{"compound": "peroxo species hosting self-trapped holes (charge state +2) in amorphous In-Ga-Zn-O (cation composition 1:3:2)", "system": "on atoms up to a few Å from a valence-band-edge O atom initially bound to Zn at 1.90 and 1.91 Å and to In at 2.06 Å", "method": "r²SCAN", "remark": "a learned potential made the glass; not checked against measurements, and a related check on crystals missed; one site in one model; the holes would rather be in the valence band", "E_CBM - E(2+/0) [eV]": 1.97, "E(2+/0) - E_VBM [eV]": -0.33}
{"compound": "interstitial O in amorphous In-Ga oxide (In:Ga = 1:5)", "system": "at a site where it rests at charge 0 as a peroxide ion, with O bonded to Ga at 1.85 Å, Ga at 2.34 Å, and O bonded to Ga at 1.96 Å, In at 2.18 Å", "method": "HSE06", "remark": "a learned potential made the glass; not checked against measurements, and a related check on crystals missed; the RPA puts such levels lower in energy; one site in one model; includes a lasting rearrangement of the glass", "E_CBM - E(0/2-) [eV]": 1.49}
{"compound": "F_O defect in a-In-Zn-O (In/Zn = 2/1)", "system": "on a fourfold-coordinated O site with In (2.11, 2.14, 2.16 Å) and Zn (2.39 Å) neighbors in the pristine host", "method": "HSE06", "remark": "a learned potential made the glass; not checked against measurements; one site in one model; includes a lasting rearrangement of the glass", "E_CBM - E(1+/1-) [eV]": -1.08}
{"compound": "interstitial O in amorphous InGaZnO4", "system": "at a site where it rests at charge 0 as a peroxide ion, with O bonded to Ga at 1.95 Å, In at 2.29 Å, and O bonded to Ga at 1.90 Å, Zn at 1.97 Å", "method": "HSE06", "remark": "a learned potential made the glass; not checked against measurements, and a related check on crystals missed; the RPA puts such levels lower in energy; one site in one model", "E_CBM - E(0/2-) [eV]": 0.83}